Computed values

K3Ag3As2 in R-3m, K on Ag's site by r²SCAN+rVV10 with HSE06 band edges => unpaired electrons (charge +1) 1, unpaired electrons (charge 0) 0.00
YNi12B6 in R-3m, dilute Al solute by r2SCAN (remark: it replaces Ni) => heat of solution at saturation 0.50 eV, change of volume 2.9 Å³ per solute atom
A15 Nb3Rh (100), outermost layer Nb, subsurface Nb2Rh by r2SCAN => work function 3.84 eV
MgCN2 in P63/mmc, O on N's site by r²SCAN with HSE06 band edges => unpaired electrons (charge +1) 0.00, unpaired electrons (charge 0) 1, unpaired electrons (charge -1) 0.00
monoclinic BaGa2Si2O8 in C2/c, no. 15, Al(Si), site 8f at 0.14 0.07 0.9, in the growth that favours it most by r²SCAN with HSE06 band edges (remark: further charges may be stable) => formation energy with Fermi level at valence band top (charge +2) 1.11 eV, formation energy with Fermi level at valence band top (charge +1) 1.93 eV, formation energy with Fermi level at valence band top (charge 0) 2.67 eV, formation energy with Fermi level at valence band top (charge -1) 3.98 eV
monoclinic Ag2Al2SeS3 in C2, no. 5 by r²SCAN with HSE06 band edges => p type limit above valence band 0.19 eV, n type limit below conduction band 1.03 eV
corundum-type In2O3 in R-3c, Pr on In's site by r²SCAN with HSE06 band edges => zero phonon line (electron capture at charge +1) 2.22 eV, relaxation energy (electron capture at charge +1) 0.82 eV, mean phonon energy (electron capture at charge +1) 54 meV, lower bound on the Huang Rhys factor (electron capture at charge +1) 15.0, classical barrier to nonradiative capture (electron capture at charge +1) 0.60 eV, emission peak if radiative (electron capture at charge +1) 1.40 eV
high-pressure clinoenstatite (MgSiO3) in C2/c, no. 15, Mg(i) by HSE06 (remark: further charges may be stable) => transition level above valence band (+2/0) 4.28 eV, transition level below conduction band (+2/0) 2.36 eV
tetragonal ordered Mg0.5Zn0.5Te in P-4m2, no. 115, Co(Mg) by r²SCAN+rVV10 with HSE06 band edges (remark: further charges may be stable) => unpaired electrons (charge 0) 3, unpaired electrons (charge -1) 2
monoclinic CaGa4O7 in C2/c, no. 15, neutral V(Ga), site 8f at 0.12 0.44 0.74, Ga-rich by r2SCAN => formation energy 9.41 eV
orthorhombic VCoP (001) in Pnma, no. 62, outermost layer V, subsurface P by r2SCAN => outer atoms move out from slab middle (V) -0.09 Å
AgInS2 in R-3m, (10-14) surface, ending in AgInS2 over AgInS2 by r2SCAN => tensile surface stress averaged over directions 1.4 N/m
orthorhombic In3Se2 (111) in Fdd2, no. 43, outermost layer In, subsurface In and Se by r²SCAN+rVV10 => work function 4.21 eV
monoclinic GeAsSe in C2/m, no. 12 by HSE06 => computed layer band gap 1.31 eV
C9H7NO4Zn in C2/c, N vacancy by r²SCAN+rVV10 with HSE06 band edges => transition level above valence band (+1/0) 0.70 eV, transition level below conduction band (+1/0) 4.00 eV, transition level above valence band (0/-1) 3.10 eV, transition level below conduction band (0/-1) 1.59 eV
HfSiO4, Cl(i) diffusion, zircon-type, q=-1 by RPA+ on r²SCAN's orbitals (remark: In r2SCAN a form with the displaced host atom further from the guest, or the host further rearranged, lies up to 0.6 eV below the lowest compact form; this method missed its lab check) => migration barrier (along [0 0 1]) 0.07 eV